Simulation summary

According to r²SCAN, V7S8 in P-1 (remark: without LO-TO splitting) has an ω_max(Γ) of 362 1/cm.